O_N (next to 3 Mg and 1 Sn) in MgSnN2 (R3m) (1 of 14 replaced) was studied in GGA-PBEsol, where its unit-cell edge length a equals 3.418 angstrom, its lattice constant c equals 16.78 angstrom, its avg. dopant–NN distance (4 neighbors) equals 2.091 angstrom and its relative change in volume per atom equals 0.550 %.

Within GGA-PBEsol, HfTa2Nb3N6 (Pm) is found to have a DOS within ~0.4 eV of EF of 0.274 states/eV per atom.

Within MEAM (force field), CoCu (P63/mmc) is found to have a single-crystal elastic constant C44 of 51.15 GPa, a VRH Poisson's ratio of 0.356, a polycrystalline longitudinal sound velocity of 5.660 km/s, a polycrystalline transverse sound velocity of 2.673 km/s and a θD from elastic constants of 395.5 K.

GaBAl2N4 (Pm) was studied in GGA-PBEsol (remark: doubtful), where its total (electronic + ionic) dielectric constant equals 42.

The (010) surface of C54 TiSi2 (Fddd) (8.3-Å-thick slab) was studied in GGA-PBE, where its work function φ equals 4.5 eV. When TiSi2 (Fddd) is measured, the work function is 3.95 eV.

Within PBE+D3(BJ), an atomically thin sheet of Ga2TeSe (Cm) (N = 2 layers) is found to have an average nearest-neighbor distance of 2.523 angstrom, a geometric thickness (center to center of the outermost atoms) of 9.047 angstrom and an average interlayer distance d of 5.659 angstrom.

Ni_Co in B2 CoFe (Pm-3m) (1 of 16 replaced) was studied in GGA-PBE, where its unit-cell edge length a equals 2.842 angstrom, its avg. dopant–NN distance (8 neighbors) equals 2.479 angstrom and its relative change in volume per atom equals 0.043 %.

Within PBE+D3(BJ), an atomically thin sheet of InSbSe3 (R3m) (N = 2 layers) (remark: doubtful) is found to have an ionization potential (IP) of 5.7 eV.